Calculated properties

Formula	Symmetry	Case	Theory	Result
ordered Si0.5Ge0.1Sn0.4	R3m, No. 160	+1% biaxial strain in the (10-10) plane, other dimensions held	DFT-r2SCAN	density of states within about 0.2 eV of the Fermi level 0.019 states/eV per atom; energy relative to the unstrained cell 2.472 meV/atom; mean in-plane stress, positive in tension 1.570 GPa
Ba2PtCu	R3m	-0.75% biaxial strain in the (0001) plane	HISS	density of states within about 0.2 eV of the Fermi level 0.737 states/eV per atom; mean Fermi velocity 3.950 10⁵ m/s; energy relative to the unstrained cell 1.072 meV/atom; mean in-plane stress, positive in tension -0.579 GPa